Computed values

Task: estimate the r²SCAN result for neutral N at an interstitial site in intermetallic Fe4CoPd2Ni (P4/mmm, no. 123) (32-atom cell).
Answer: largest shift of a host atom 0.253 Å

Task: estimate the LDA result for the (010) surface of CdS (Pmmn) (12.7 Å film) (remark: doubtful: it includes the strain energy of another functional's geometry).
Answer: surface energy 0.35 J/m2

Task: estimate the GGA-PBEsol result for Pt substituting for Cu in CaCu2Ga3 (P6/mmm) (1 in 12).
Answer: density of states within about 0.4 eV of the Fermi level 0.275 states/eV per atom

Q: What does HSE give for a neutral Si vacancy (site 3 of 3) in WTiSi3C5 (P3m1, no. 156) (40-atom cell, from the pure elements) (remark: doubtful: it includes the strain energy of another functional's geometry)?
A: The formation energy is 5.25 eV.

Q: What does PBEsol+DMFT give for intermetallic CoCu3Al2 (C2/m, no. 12)?
A: The computed band gap is 0.00 eV.

Q: What does HISS give for Hf8Ni4As3P (Cm, no. 8) (remark: doubtful: it includes the strain energy of another functional's geometry)?
A: The energy of mixing from Hf2NiP and Hf2NiAs in the P21/m structure is 1.819 meV/atom.

Task: estimate the r2SCAN+rVV10 result for a (110) slab of intermetallic CrNi5 (P4/mmm, no. 123) (8.6 Å film) (remark: doubtful: the cells may be in different spin or electronic states, so their differences needn't come from the stated change).
Answer: net magnetic moment 1.04 μB/atom

Task: estimate the GGA-PBEsol result for intermetallic CdScBi (P4/nmm, no. 129).
Answer: density of states within about 0.4 eV of the Fermi level 0.572 states/eV per atom

Task: estimate the GGA-PBEsol result for neutral C at an interstitial site in intermetallic AuCu2 (P6_3/mmc, no. 194) (36-atom cell).
Answer: density of states within about 0.4 eV of the Fermi level 0.325 states/eV per atom

Q: What does BEEF-vdW give for a (100) slab of ruthenium copper oxide Ru2CuO6 (P4_2/mnm, no. 136) (6.7 Å film)?
A: The work function is 6.50 eV.

Q: What does HSE give for the (10-10) surface of In2GaAs2Sb (P-3m1) (10.2 Å film)?
A: The work function is 4.06 eV.

Task: estimate the AM05 result for a neutral Se vacancy (site 4 of 5) in TaSn2SSe5 (P3m1, no. 156) (36-atom cell, from the pure elements) (remark: doubtful: it includes the strain energy of another functional's geometry).
Answer: formation energy 1.21 eV

Task: estimate the r²SCAN result for the magnesium rhodium carbide Mg2Rh6C (Fm-3m, no. 225).
Answer: density of states within about 0.2 eV of the Fermi level 0.683 states/eV per atom

Q: What does GGA-PBEsol give for a neutral Ra vacancy in radium manganese fluoride Ra2MnF6 (P-3m1, no. 164) (27-atom cell, from the pure elements) (remark: doubtful: the cell's symmetry or starting geometry may have kept it from a lower structure)?
A: The formation energy is 5.35 eV.

Task: estimate the r²SCAN result for a (11-20) slab of strontium nickel copper silicide SrNiCuSi (R3m, no. 160) (10.1 Å film).
Answer: surface energy 1.22 J/m2

Task: estimate the r²SCAN result for Zn2Al3MnS8 (R-3m).
Answer: volume 18.0 Å³/atom

Task: estimate the r²SCAN result for a neutral V-on-Pd antisite (next to 8 Pd, 3 Pt and 1 V) in VPt2Pd6 (Fmmm) (27-atom cell).
Answer: mean outward shift of the defect site's first shell of neighbours -0.039 Å and largest shift of a host atom 0.102 Å

Q: What does HSE give for KRb3Na2Ir2Br12 (Cm, no. 8)?
A: The computed band gap is 3.19 eV.

Task: estimate the HSE result for a (10-11) slab of intermetallic AuCu2Sn4 (R-3m, no. 166) (11.2 Å film).
Answer: work function 4.25 eV

Q: What does MACE-MPA-0 (machine-learned potential) give for neutral Zr on the Ti site in Zr2TiGeO8 (C222, no. 21) (48-atom cell, from the pure elements)?
A: The formation energy is -0.89 eV.

Task: estimate the HSE12s+SOC result for the (11-20) surface of BaMgAuZn (R3m) (4.7 Å film).
Answer: computed band gap 0.00 eV

Q: What does v2-sregTM give for a (110)-oriented film of intermetallic Fe5CoNi4 (about 8 Å thick ({310} on the underlying tetragonal axes), with Pd for the outermost Fe)?
A: The work function is 4.43 eV.

Task: estimate the MACE-MPA-0 (machine-learned potential) result for Sc substituting for Hf (6-fold site) in Hf3Co4Ge2Si2 (C2/m) (1 in 9).
Answer: substitution energy -0.23 eV

Q: What does GGA-PBEsol give for a (110) slab of scandium telluride Sc3Te4 (C2/m, no. 12) (7.8 Å film)?
A: The surface energy is 0.68 J/m2.

Q: What does GGA-PBEsol give for Ba2La4As3N2 (I4/mmm, no. 139)?
A: The bulk modulus is 58 GPa.

Task: estimate the GGA-PBEsol result for intermetallic PdGaAl (I4mm, no. 107).
Answer: lowest optical phonon at the zone centre (negative if imaginary) 132.4 cm⁻¹

Task: estimate the LDA result for a (110) slab of intermetallic Bi2Pd (Fm-3m, no. 225) (14.3 Å film).
Answer: work function 4.51 eV

Task: estimate the rVV10 result for a (100) slab of uranium rhodium germanide URh2Ge2 (P4/nmm, no. 129) (6.2 Å film) (remark: not the ground state; doubtful: the cell's symmetry or starting geometry may have kept it from a lower structure).
Answer: largest spin moment on one atom 2.244 μB

Task: estimate the HSE result for a (101) slab of La2Hf2O5Se2 (I4/mmm, no. 139) (8.0 Å film).
Answer: computed smallest direct gap 2.845 eV

Q: What does PET-MAD-S 1.6 (machine-learned potential) give for the (10-10) surface of ScAgSn (P63mc) (3.9 Å film)?
A: The surface energy is 1.27 J/m2.

Task: estimate the optB88-vdW result for a (110) slab of intermetallic MnRh5In4 (P4/mmm, no. 123) (6.7 Å film).
Answer: net magnetic moment 0.41 μB/atom

Task: estimate the HSE result for a (110) slab of intermetallic Mn3Fe4 (C2/m, no. 12) (7.6 Å film) (remark: doubtful: the result may owe much to the strain of another method's geometry).
Answer: work function 4.22 eV